Calculated properties

- HfO8Ti2W (P-4m2), +1% (110) biaxial strain: GGA-PBEsol (remark: doubtful) DOS within ~0.4 eV of EF 0.449 states/eV per atom, spin polarisation near the Fermi level 38.83 %
- ordered PdSe0.75S1.25 (R3), +1.6% biaxial (0001) strain at constant perpendicular cell length: MS2 DOS within ~0.4 eV of EF 0.595 states/eV per atom
- CoO4Ti2 (Fd-3m), at the lattice parameters of CoCr2O4: r²SCAN DOS within ~0.4 eV of EF 0.432 states/eV per atom, spin polarisation near the Fermi level -74.70 %, largest local magnetic moment (spin contribution) 2.396 μ_B
- NbO8Ti2V (Pmmm): GGA-PBE DOS within ~0.4 eV of EF 0.405 states/eV per atom, spin polarisation near the Fermi level 64.10 %, largest local magnetic moment (spin contribution) 1.277 μ_B
- MoReS2Se2 (Pm), +2.4% (001) biaxial strain: GGA-PBE DOS within ~0.4 eV of EF 0.219 states/eV per atom
- AuCuSn2 (Imm2), +2% biaxial strain in the (010) plane, other dimensions held: GGA-PBEsol DOS within ~0.4 eV of EF 0.364 states/eV per atom, ΔE vs. the undeformed cell 9.649 meV atom⁻¹, direction-averaged in-plane stress σip (positive for tension) 3.577 GPa
- Nb2ReS8W (Pmm2), -3% (001) biaxial strain: GFN1-xTB (tight binding) (remark: doubtful: it relaxed to a cell whose proportions differ from the given one's by over 8%) DOS within ~0.4 eV of EF 0.422 states/eV per atom, ΔE vs. the undeformed cell 13.84 meV atom⁻¹, direction-averaged in-plane stress σip (positive for tension) -5.173 GPa
- Ta5VN6 (P-6), -0.5% uniaxial strain along [1-100]: rev-vdW-DF2 DOS within ~0.4 eV of EF 0.176 states/eV per atom